We ran r2SCAN meta-GGA on neutral Ga on the La site in trigonal La3CoGa3Ge2 (space group #157) (27-atom supercell, elemental reference states) and found that its E_form is 2.7 eV.

When a substitutional Zr impurity at the Ta site in cubic Ta3Cu (space group #223) (1/24 substitution) is calculated with r2SCAN meta-GGA, the near-Fermi-level density of states (DOS, window half-width ≈ 0.4 eV) is 1.070 states/eV per atom.

When monoclinic Ba4Au3 (space group #12) is calculated with PET-OMat-S (machine-learned potential), the isotropic shear modulus μ (Hill approximation) is 6.82 GPa, the Hill Young's modulus E_H is 18.25 GPa, the Poisson's ratio (Voigt–Reuss–Hill average) is 0.339, the longitudinal sound speed in the polycrystalline material is 2.123 km s⁻¹, the transverse elastic wave velocity in the polycrystal is 1.049 km s⁻¹ and the Debye temperature from elastic constants is 99.56 K.

We ran TASK on CsBeCl3 (space group C2/m) and found that its theoretical band gap E_g is 8.9 eV.

When the (110) cubic LiNbFeSn surface (space group #216) (6.5 Å thin film) is calculated with r2SCAN meta-GGA, the average nearest-neighbor distance ⟨d_NN⟩ is 2.615 angstrom, the film thickness measured between the outermost atomic centers is 6.925 angstrom and the minimum distance between any two atoms is 2.498 angstrom.

We ran PET-MAD-S 1.6 (machine-learned potential) on tetragonal CaMg2CdTe2Se2 (space group #139) (remark: doubtful: the cell and its end members may not have kept one structure) and found that its ΔE_mix vs. I4/mmm CaMg2CdSe4 and I4/mmm CaMg2CdTe4 is 28.14 meV/atom.

We ran r2SCAN meta-GGA on the (010) monoclinic ordered Cd0.8Hg0.2S0.8Te0.2 surface (space group #8) (8.4 Å thin film) and found that its surface formation energy is 0.3 J/m².

When a 2D sheet of monoclinic In3Ga3Se4Te2 (space group #8) (2 monolayers) is calculated with rev-vdW-DF2, the average electron effective mass is 0.13 m_e.

When a substitutional Li impurity at the Mn site in tetragonal MnFeCo2Ni4 (space group #115) (1/4 substitution) is calculated with DFT (PBEsol), the near-Fermi-level density of states (DOS, window half-width ≈ 0.4 eV) is 1.115 states/eV per atom, the spin polarization P close to the Fermi level is -13.00 %, the net spin magnetization integrated over the cell is 39.25 Bohr magnetons and the maximum site-projected spin moment is 2.786 Bohr magnetons.

When the (11-20) rhombohedral ordered Mg0.5Zn0.5S0.5Se0.5 surface (space group #160) (4.0 Å thin film) is calculated with r2SCAN meta-GGA, the theoretical band gap E_g is 3.5 eV.

When a substitutional Mg impurity at the Al site (site 3 of 3) in monoclinic ordered Ga2.5Al1.5N3P (space group #8) (1/6 substitution) is calculated with HSE06 hybrid DFT, the substitution energy E_sub is 1.3 eV.

We ran r²SCAN+SOC on a substitutional Pt impurity at the Si site in fluorite-type NiSi2 (1/32 substitution) (remark: doubtful) and found that its near-Fermi-level density of states (DOS, window half-width ≈ 0.4 eV) is 0.244 states/eV per atom.

When triclinic ordered MoS1.5Te0.25Se0.25 (space group #1) is calculated with HSE06+D3, the ΔE_mix vs. Cm Mo2S3Te and Cm Mo2S3Se is 0.190 meV/atom.

We ran r2SCAN meta-GGA on a substitutional Si impurity at the C site in cubic Co3GaC (space group #221) (1/7 substitution) and found that its near-Fermi-level density of states (DOS, window half-width ≈ 0.4 eV) is 0.848 states/eV per atom.

When the (001) tetragonal Rh2WO6 surface (space group #136) (18.0 Å thin film) is calculated with DFT (PBEsol), the near-Fermi-level density of states (DOS, window half-width ≈ 0.2 eV) is 0.435 states/eV per atom.

When the (0001) surface of Mg3Bi2 (space group R-3c) (17.2 Å film) is calculated with HSE06 hybrid DFT (remark: doubtful: it includes the strain energy of another functional's geometry), the surface formation energy is 0.3 J/m².